{"formula": "Cr2Hf2N5Ti", "sg": "R-3m", "case": "neutral titanium monovacancy, 40-atom supercell", "xc": "PBEsol+DMFT", "largest lasting moment of a d shell in the paramagnet [μB]": 2.683, "largest instantaneous moment of a d shell [μB]": 2.963}
{"formula": "AlNi5Pt6", "sg": "C2/m", "xc": "PBEsol+DMFT", "largest lasting moment of a d shell in the paramagnet [μB]": 0.388, "largest instantaneous moment of a d shell [μB]": 1.064, "mass enhancement of the quasiparticles": 1.705}
{"formula": "Sr3Fe2O7", "sg": "I4/mmm", "xc": "PBEsol+DMFT", "largest lasting moment of a d shell in the paramagnet [μB]": 3.737, "largest instantaneous moment of a d shell [μB]": 3.900}
{"formula": "CoPSc", "sg": "P31m", "xc": "PBEsol+DMFT", "largest lasting moment of a d shell in the paramagnet [μB]": 0.450, "largest instantaneous moment of a d shell [μB]": 1.452}
{"formula": "Au5Cr", "sg": "Cmmm", "case": "iron dopant on a chromium site, 1/4 substitution", "xc": "PBEsol+DMFT", "largest lasting moment of a d shell in the paramagnet [μB]": 4.473, "largest instantaneous moment of a d shell [μB]": 4.537}
{"formula": "HfMn2Nb(110) surface", "sg": "Fm-3m", "case": "6.5 Å slab", "xc": "PBEsol+DMFT", "largest lasting moment of a d shell in the paramagnet [μB]": 1.513, "largest instantaneous moment of a d shell [μB]": 2.450, "mass enhancement of the quasiparticles": 2.240}
{"formula": "Ga3Mn", "sg": "P42/mnm", "xc": "PBEsol+DMFT", "largest lasting moment of a d shell in the paramagnet [μB]": 0.800, "largest instantaneous moment of a d shell [μB]": 2.047}
{"formula": "AlBa2O6Ru", "sg": "Fm-3m", "case": "neutral oxygen monovacancy, 30-atom supercell", "xc": "PBEsol+DMFT", "remark": "not the ground state", "largest lasting moment of a d shell in the paramagnet [μB]": 3.169, "largest instantaneous moment of a d shell [μB]": 3.358}
{"formula": "N6NbTi4Zr", "sg": "P2/m", "case": "neutral titanium monovacancy (site 2 of 2), 24-atom supercell", "xc": "PBEsol+DMFT", "largest lasting moment of a d shell in the paramagnet [μB]": 0.090, "largest instantaneous moment of a d shell [μB]": 1.590}
{"formula": "AlCoPtTi", "sg": "R3m", "case": "neutral titanium monovacancy, 32-atom supercell", "xc": "PBEsol+DMFT", "largest lasting moment of a d shell in the paramagnet [μB]": 1.103, "largest instantaneous moment of a d shell [μB]": 1.629}
{"formula": "famatinite-type Cu3SbSe4", "case": "cobalt dopant on an antimony site, 1/4 substitution", "xc": "PBEsol+DMFT", "largest lasting moment of a d shell in the paramagnet [μB]": 1.333, "largest instantaneous moment of a d shell [μB]": 1.904}
{"formula": "1T-vanadium diselenide", "sg": "P-3m1", "case": "antimony dopant on a selenium site, 1/18 substitution", "xc": "PBEsol+DMFT", "largest lasting moment of a d shell in the paramagnet [μB]": 0.929, "largest instantaneous moment of a d shell [μB]": 2.040}